compound; space group; functional; result
orthorhombic Ni2RhIr; Pmm2, #25; r²SCAN; "number of electrons in occupied 3d states per Ni atom 8.8; mean energy of the filled nickel 3d states measured from the Fermi level -2.10 eV; number of electrons in occupied 4d states per Rh atom 8.2; mean energy of the filled rhodium 4d states measured from the Fermi level -3.39 eV; number of electrons in occupied 5d states per Ir atom 7.9; mean energy of the filled iridium 5d states measured from the Fermi level -3.82 eV"
La2Pt4AlSn3; P-4m2; r²SCAN; "⟨q_Bader⟩(La) 1.64 e; ⟨q_Bader⟩(Pt) -1.61 e; ⟨q_Bader⟩(Al) 1.66 e; ⟨q_Bader⟩(Sn) 0.50 e"
tetragonal LaTiSb2; P4/nmm, #129; r2SCAN+rVV10; "number of electrons in occupied 5d states per La atom 2.3; mean energy of the filled lanthanum 5d states measured from the Fermi level -2.64 eV; number of electrons in occupied 4f states per La atom 0.2; mean energy of the filled lanthanum 4f states measured from the Fermi level -1.88 eV; number of electrons in occupied 3d states per Ti atom 2.9; mean energy of the filled titanium 3d states measured from the Fermi level -1.58 eV"
orthorhombic Sr2SnTeSe5; Cmc21, #36; r2SCAN+rVV10; computed band gap with SOC 0.00 eV
orthorhombic K2CuMgCl5; Cmc21, #36; r2SCAN+rVV10; "E above hull 21 meV atom⁻¹; cohesive energy Ec 3.50 eV atom⁻¹; ρ 2.67 g/cm³"
orthorhombic La2GeS5; Pbam, #55; r²SCAN; "magnitude of the Ge quadrupole coupling constant 18.8 MHz; highest zero-field quadrupole resonance frequency of the Ge nuclei 3.09 MHz"
hexagonal LaPdAl; P-62m, #189; r²SCAN; B0 82 GPa
monoclinic Sc4Ta2In3N3; C2/c, #15; r²SCAN; "Vzz at the Ta nucleus 13.0 ×10²¹ V/m²; EFG asymmetry parameter η at the Ta site 0.32; magnitude of the Ta quadrupole coupling constant 993 MHz; highest zero-field quadrupole resonance frequency of the Ta nuclei 211 MHz"
monoclinic Sc6ZnP2Se3; C2/m, #12; r²SCAN; "average volume of scandium atoms by Bader partitioning 11.3 Å³; average volume of zinc atoms by Bader partitioning 27.8 Å³; average volume of phosphorus atoms by Bader partitioning 27.8 Å³; average volume of selenium atoms by Bader partitioning 29.0 Å³"
ScMn2CP; Cmcm; r²SCAN; "Sc 3d partial density of states at the Fermi level per eV per Sc atom 0.17; Mn 3d partial density of states at the Fermi level per eV per Mn atom 0.44; C 2p partial density of states at the Fermi level per eV per C atom 0.034; P 3p partial density of states at the Fermi level per eV per P atom 0.034"
orthorhombic La4RuGe3; Pmm2, #25; r²SCAN; worst-axis ρ0λ 186 ×10⁻¹⁶ Ω m²
Ba6SrZr(BO3)6; R-3; HSE06; computed E_gap 5.88 eV
trigonal EuGa2Si2O8; P-3, #147; HSE06; computed E_gap 2.15 eV
Mg3ZrIr4; Im-3m; r²SCAN; "minimum Mg–Ir interatomic distance 2.72 Å; minimum Zr–Ir interatomic distance 2.72 Å"
monoclinic RbBiAuCl6; C2, #5; HSE06; "computed smallest direct gap 1.83 eV; computed band gap with SOC 1.70 eV"
orthorhombic Mn5Fe5Si2C2; Cmcm, #63; r²SCAN; "number of electrons in occupied 2p states per C atom 3.5; mean energy of the filled carbon 2p states measured from the Fermi level -5.40 eV"